r²SCAN run on YAG (Y3Al5O12) in Ia-3d, iridium at the yttrium position finished: d_min(Ir–O), q = +2 = 2.15 angstrom, off-center distance of the Ir dopant, charge state +2 = 0.01 angstrom, d_min(Ir–O), q = -1 = 2.05 angstrom, off-center distance of the Ir dopant, charge state -1 = 0.95 angstrom, d_min(Ir–O), q = -2 = 2.07 angstrom, off-center distance of the Ir dopant, charge state -2 = 1.04 angstrom
DD-RSH-CAM run on tetragonal BaTiO3 in P4mm, iridium at the barium position (remark: the perfect host is probably unstable at 0 K; this charge state isn't settled) finished: d_min(Ir–O), q = -1 = 2.04 angstrom, off-center distance of the Ir dopant, charge state -1 = 1.69 angstrom
DD-RSH-CAM run on zircon (ZrSiO4), iridium at the silicon position finished: d_min(Ir–O), q = 0 = 1.84 angstrom, off-center distance of the Ir dopant, charge state 0 = 0.01 angstrom, d_min(Ir–O), q = -1 = 1.88 angstrom, off-center distance of the Ir dopant, charge state -1 = 0.08 angstrom, d_min(Ir–O), q = -2 = 1.93 angstrom, off-center distance of the Ir dopant, charge state -2 = 0.54 angstrom
HSE06 run on cuprite Cu2O, iridium at the copper position finished: d_min(Ir–O), q = +1 = 1.99 angstrom, off-center distance of the Ir dopant, charge state +1 = 0.00 angstrom, d_min(Ir–O), q = 0 = 1.99 angstrom, off-center distance of the Ir dopant, charge state 0 = 0.00 angstrom, d_min(Ir–O), q = -1 = 2.00 angstrom, off-center distance of the Ir dopant, charge state -1 = 0.00 angstrom
DD-RSH-CAM run on ferroelectric LiNbO3 in R3c, Ir on Li's site finished: d_min(Ir–O), q = -3 = 1.99 angstrom, off-center distance of the Ir dopant, charge state -3 = 1.00 angstrom, d_min(Ir–O), q = -4 = 1.97 angstrom, off-center distance of the Ir dopant, charge state -4 = 1.03 angstrom